1. ordered Zr0.75Ti0.25Se2 (space group #215): LAK formation energy -1.11 eV per atom
2. LaN2 (space group Fm-3m): rSCAN formation energy 0.37 eV per atom
3. Mn2Hf2CSi2 (space group #139): hybrid DFT (HSE06) (remark: doubtful) formation energy -0.44 eV per atom
4. Ag4CuIn3 (space group #156): vdW-DF3-opt1 (remark: doubtful: it includes the strain energy of another functional's geometry) formation energy 0.07 eV per atom
5. ordered SnS0.6Se0.4 (space group #71): hybrid DFT (HSE06) (remark: doubtful: it includes the strain energy of another functional's geometry) formation energy -0.35 eV per atom
6. CsRbCoAs2 (space group #63): DFT-PBE formation energy -0.28 eV per atom
7. Cs4CuAgAs2 (space group #12): WC (remark: doubtful: it includes the strain energy of another functional's geometry) formation energy -0.39 eV per atom
8. Pt2PbGa2 (space group P63/mmc): hybrid DFT (HSE06) formation energy -0.58 eV per atom
9. Cu2Au6In (space group Immm): BLYP (remark: doubtful: it includes the strain energy of another functional's geometry) formation energy 0.04 eV per atom
10. Hg3SnZnTe5 (space group R3m): PET-OMat-S (machine-learned potential) formation energy -0.10 eV per atom
11. Sr2AgPd3Al4 (space group #115): PET-OMAD-S (machine-learned potential) formation energy -0.61 eV per atom
12. Sn5C4O (space group #166): DFT (r2SCAN) formation energy 0.80 eV per atom
13. Cu2FeAlO4 (space group P-31m): DFT (r2SCAN) formation energy -1.78 eV per atom
14. SnGe2Pb2 (space group #44): SevenNet-0 (machine-learned potential) (remark: doubtful: it relaxed to a cell whose proportions differ from the given one's by over 8%) formation energy 0.18 eV per atom
15. Cs3RhF6 (space group C2/m): optPBE-vdW (remark: doubtful: it includes the strain energy of another functional's geometry) formation energy -2.55 eV per atom
16. PdNi2SnIn6 (space group #6): DFT-PBEsol formation energy -0.13 eV per atom